formula & space group & system & theory & remark & result \\
\hline
monoclinic SSe5Sn2Ta & Cm & - & BEEF-vdW & - & density of states within about 0.2 eV of the Fermi level 0.207 states/eV per atom \\
CaScCu2Ge2 & P-3m1 & (11-20) surface, 8.4 Å film & HSE03 & - & density of states within about 0.2 eV of the Fermi level 0.373 states/eV per atom \\
monoclinic N4RuTiZr2(100) & P2_1/m & film thickness 10.2 Å & HSEsol & - & density of states within about 0.2 eV of the Fermi level 0.199 states/eV per atom \\
orthorhombic CoMo3Ni2Si3 & Imm2 & - & GGA-PBEsol & - & density of states within about 0.2 eV of the Fermi level 0.856 states/eV per atom; shear modulus (Hill average) 59.00 GPa; Young's modulus (Hill average) 161.5 GPa; Poisson's ratio (Hill average) 0.369; longitudinal speed of sound in a polycrystal 6.286 km/s; transverse speed of sound in a polycrystal 2.867 km/s \\
rhombohedral RhRu5(10-10) & R32 & film thickness 6.7 Å & HISS & - & density of states within about 0.2 eV of the Fermi level 0.745 states/eV per atom \\
YNiZn3 & P21/m & (001) surface, 13.0 Å film & r²SCAN & - & density of states within about 0.2 eV of the Fermi level 0.618 states/eV per atom \\
Sr2PdGa3 & P-6m2 & (11-20) surface, 4.3 Å film & HSE & doubtful & density of states within about 0.2 eV of the Fermi level 0.389 states/eV per atom \\
trigonal AgCoRu2(11-20) & P3m1 & film thickness 6.7 Å & r²SCAN & - & density of states within about 0.2 eV of the Fermi level 0.744 states/eV per atom; spin polarisation near the Fermi level -5.66 %; largest spin moment on one atom 2.124 μB \\
rhombohedral Ca4S3(10-11) & R-3m & film thickness 6.8 Å & N12 & doubtful & density of states within about 0.2 eV of the Fermi level 0.432 states/eV per atom \\
Ag5La4Sr & - & film, in (110) orientation,, roughly 8 Å in thickness, outermost Ag sites occupied by Au & HSE & - & density of states within about 0.2 eV of the Fermi level 0.711 states/eV per atom \\
MoPt2Cu & P4/mmm & (110) surface, 7.8 Å film & DFT-LDA & - & density of states within about 0.2 eV of the Fermi level 0.940 states/eV per atom \\
orthorhombic NiO2Sb & C222_1 & - & TM & - & density of states within about 0.2 eV of the Fermi level 0.145 states/eV per atom; spin polarisation near the Fermi level -63.63 %; largest spin moment on one atom 0.961 μB \\
TiNi3Zn2 & P4/mmm & (110) surface, 3.8 Å film & r²SCAN & - & density of states within about 0.2 eV of the Fermi level 0.743 states/eV per atom \\
orthorhombic Fe5Ir(010) & Cmmm & film thickness 13.0 Å & HSE & - & density of states within about 0.2 eV of the Fermi level 0.318 states/eV per atom; spin polarisation near the Fermi level -18.63 %; largest spin moment on one atom 3.457 μB \\
orthorhombic LaMg2Pd(110) & Cmcm & film thickness 11.9 Å & MVS & - & density of states within about 0.2 eV of the Fermi level 0.691 states/eV per atom \\
Fe5Co3PtNi & P4mm & (110) surface, 5.8 Å film & GGA-PBEsol & - & density of states within about 0.2 eV of the Fermi level 0.804 states/eV per atom; spin polarisation near the Fermi level -57.79 %; largest spin moment on one atom 3.094 μB \\
tetragonal AgAu4Nb(110) & P4/mmm & film thickness 8.1 Å & GGA-PBEsol & - & density of states within about 0.2 eV of the Fermi level 0.609 states/eV per atom \\
rhombohedral C3MoNTi3(11-20) & R3m & film thickness 4.5 Å & GGA-PBEsol & - & density of states within about 0.2 eV of the Fermi level 0.463 states/eV per atom \\
cubic GePtRh & F-43m & - & GGA-PBEsol & - & density of states within about 0.2 eV of the Fermi level 0.355 states/eV per atom; mean Fermi velocity 8.204 10⁵ m/s; shear modulus (Hill average) 68.63 GPa; Young's modulus (Hill average) 185.7 GPa; elastic constant C11 344.8 GPa; elastic constant C12 143.4 GPa \\
NbIr & P4/mmm & (101) surface, 6.9 Å film & HSE & doubtful: the cells may differ in a second way, such as a distortion that only some of them made, so their differences needn't come from the stated change & density of states within about 0.2 eV of the Fermi level 0.676 states/eV per atom \\
tetragonal PRu2SiSr(100) & I4mm & film thickness 8.2 Å & r²SCAN & - & density of states within about 0.2 eV of the Fermi level 0.527 states/eV per atom \\
AgIn5 & - & film, in (010) orientation,, roughly 13 Å in thickness, outermost In sites occupied by Pb & DFT-LDA & doubtful & density of states within about 0.2 eV of the Fermi level 0.491 states/eV per atom \\
orthorhombic Ge6Nb2Ta(001) & C222 & film thickness 13.5 Å & HSE & - & density of states within about 0.2 eV of the Fermi level 0.532 states/eV per atom \\
tetragonal Ga2NiRhSr & I-4m2 & - & GGA-PBEsol & - & density of states within about 0.2 eV of the Fermi level 0.394 states/eV per atom; shear modulus (Hill average) 40.94 GPa; Young's modulus (Hill average) 104.9 GPa; elastic constant C11 131.1 GPa; elastic constant C12 64.09 GPa; elastic constant C13 57.55 GPa \\